A two-dimensional (2D) nanosheet of ZrSeTe was studied in r2SCAN (remark: doubtful), where its ionization potential equals 5.75 eV. Within r2SCAN, tetragonal FeCo₂Mn in P4/mmm, No. 123 is found to have a magnetic moment of 2.40 μB/atom. A two-dimensional (2D) nanosheet of WSSe was studied in LDA (remark: doubtful), where its ionization potential equals 6.01 eV. A two-dimensional (2D) nanosheet of PbHgTe₂ was studied in HSE06 (remark: doubtful: the k-mesh, or the interpolation on it, may be too coarse), where its ionization potential equals 5.61 eV. A sheet of InGaTe2 (two layers, parallel, Te over Te) was studied in r2SCAN+D4, where its binding energy of the two layers equals 0.116 J/m². monoclinic SnMgSiGeN₄ in Cm, No. 8 ((1,1) superlattice) was studied in HSE06@PBE, where its calculated band gap equals 1.73 eV. monoclinic AlGaB₄N₆ in Pm, No. 6 ((1,1) superlattice) was studied in MACE-MPA-0 (machine-learned potential), where its volume equals 7.6 Å³/atom. Within BLYP, In2PAs in P-4m2 is found to have a bulk modulus of 44 GPa. Within LDA, orthorhombic Ti₂Cr₂CN₃ in Cmm2, No. 35 ((2,2) superlattice) is found to have a density of states within about 0.4 eV of the Fermi level of 0.506 states/eV per atom, a spin polarisation near the Fermi level of 24.53 % and a largest spin moment on one atom of 2.192 μB. A sheet of HfSTe (two layers, turned 180°, S over S) was studied in optB86b-vdW (remark: doubtful), where its work function equals 4.83 eV. hexagonal YFeCuNi₃ in P-6m2, No. 187 was studied in LDA, where its magnetic moment equals 0.52 μB/atom. When Co2FeSi (Fm-3m) is measured, a = 5.64 Å (Heusler). Within PBE, cubic Co₂FeSi in Fm-3m, No. 225 is found to have a lattice constant a of 5.620 Å, a density of 7.551 g/cm³, a mean distance to the nearest neighbour of 2.434 Å and a mean distance from Si to its 8 nearest neighbours of 2.434 Å. A two-dimensional (2D) nanosheet of platinum dioxide (untwisted bilayer, O over a subsurface O site of the other layer) was studied in PBE+D3(BJ), where its ionization potential equals 6.96 eV. Within PBEsol, tetragonal MnCoCuAl in P4mm, No. 99 (remark: not the ground state) is found to have a volume of 12.0 Å³/atom. TaNbW2Ge2Si6 in Pm (1 + 1 superlattice) was studied in LDA (remark: doubtful: it includes the strain energy of another functional's geometry), where its formation energy equals -0.39 eV/atom. rhombohedral ordered AlAs₀.₅P₀.₅ in R3m, No. 160 ((1,1) superlattice) was studied in LDA, where its electron effective mass equals 0.31 m_e. Within PBEsol, CuAgPdSn in Pm (1 + 1 superlattice) is found to have a volume of 15.9 Å³/atom. Within PET-MAD-S 1.6 (machine-learned potential), Zr2MoWN4 in P-6m2 (1 + 1 superlattice) is found to have a shear modulus (Hill average) of 25.44 GPa, a Young's modulus (Hill average) of 73.60 GPa, an elastic constant C11 of 304.0 GPa, an elastic constant C12 of 288.8 GPa, an elastic constant C13 of 105.8 GPa and an elastic constant C33 of 449.2 GPa. Experimentally, MoB2 (phase not stated) has a Debye temperature of 534 K (calorimetric, low temperature, acoustic modes only convention, low-temperature heat capacity). hexagonal molybdenum diboride in P6₃/mmc, No. 194 was studied in PET-MAD-S 1.6 (machine-learned potential), where its elastic constant C44 equals 203.4 GPa, its highest zone-centre vibration of the computed cell equals 886.2 cm⁻¹, its Poisson's ratio (Hill average) equals 0.183, its longitudinal speed of sound in a polycrystal equals 8.503 km/s, its transverse speed of sound in a polycrystal equals 5.294 km/s and its elastic Debye temperature equals 830.7 K. A two-dimensional (2D) nanosheet of BiSbSe₂Te (two monolayers stacked with a 180° twist, selenium above selenium) was studied in HSEsol (remark: doubtful), where its electron affinity equals 4.69 eV. Within PET-MAD-S 1.6 (machine-learned potential), monoclinic Mg₂Zn₂S₂SeTe in Pm, No. 6 ((1,1) superlattice) is found to have an elastic Debye temperature of 279.8 K. Within SCAN, a two-dimensional (2D) nanosheet of cadmium chloride (untwisted bilayer, Cl over a subsurface Cl site of the other layer) is found to have an ionization potential of 8.39 eV. tetragonal NiPd in P4/nmm, No. 129 ((4,4) superlattice) was studied in PBE, where its density equals 10.40 g/cm³, its mean distance to the nearest neighbour equals 2.556 Å, its lattice constant a equals 2.698 Å, its lattice constant c equals 14.48 Å, its mean distance from Pd to its 12 nearest neighbours equals 2.747 Å and its mean distance from Ni to its 12 nearest neighbours equals 2.565 Å. Within PBEsol, CdHgSTe in Pmm2 is found to have a lattice constant a of 4.383 Å, a lattice constant b of 4.385 Å, a lattice constant c of 6.153 Å, a density of 6.637 g/cm³, a mean distance to the nearest neighbour of 2.627 Å and a mean distance from S to its 4 nearest neighbours of 2.580 Å. Experiment gives BaFCl (P4/nmm) a refractive index of 1.64 (tetragonal, at 589 nm). tetragonal BaFCl in P4/nmm, No. 129 was studied in PBEsol, where its mean electronic relative permittivity equals 3.072, its long-wavelength refractive index (mean over directions) equals 1.753 and its birefringence (extraordinary less ordinary index) equals -0.013. When NiS (P63/mmc) is measured, a = 3.44 Å (high-temperature form, NiAs type) and the density is 5.5 g/cm³ (NiAs type). Within PBE, α-nickel(II) sulfide in P6₃/mmc, No. 194 is found to have a lattice constant a of 3.450 Å, a lattice constant c of 5.190 Å, a density of 5.636 g/cm³, a mean distance to the nearest neighbour of 2.377 Å and a mean distance from S to its 6 nearest neighbours of 2.377 Å. A two-dimensional (2D) nanosheet of tin disulfide (bilayer, 0° twist, S atop Sn) was studied in PBE+D3(BJ), where its calculated band gap equals 1.34 eV. Within MACE-MPA-0 (machine-learned potential), a two-dimensional (2D) nanosheet of CdInAlS₄ (remark: doubtful: it includes the strain energy of another functional's geometry) is found to have a formation energy of -0.70 eV/atom. Within PET-OMat-S (machine-learned potential), orthorhombic ordered Zr₀.₅Ti₀.₅Si in Pmc2₁, No. 26 ((4,4) superlattice) is found to have a volume of 16.4 Å³/atom. orthorhombic calcium bromide chloride in P2₁2₁2, No. 18 ((2,2) superlattice) was studied in LDA, where its volume equals 28.2 Å³/atom. orthorhombic CrNi₃ in Pmmn, No. 59 was studied in MACE-MPA-0 (machine-learned potential) (remark: not the ground state), where its shear modulus (Hill average) equals 100.8 GPa, its Young's modulus (Hill average) equals 258.9 GPa, its highest zone-centre vibration of the computed cell equals 267.9 cm⁻¹, its Poisson's ratio (Hill average) equals 0.285, its longitudinal speed of sound in a polycrystal equals 6.272 km/s and its transverse speed of sound in a polycrystal equals 3.440 km/s. tetragonal Hf₂SiGeO₈ in I-4, No. 82 was studied in PBE, where its electron effective mass equals 1.19 m_e.